Formula & Space group & Case & Functional & Density of states within about 0.2 eV of the Fermi level [states/eV per atom] \\
\hline
ScInNb$_{2}$S$_{4}$Se$_{4}$ & Cm & free-standing 2D crystal, 1 layer & r²SCAN+rVV10 & 0.133 \\
WMo & Cmmm & (010) surface, 9.0 Å film & r2SCAN & 0.752 \\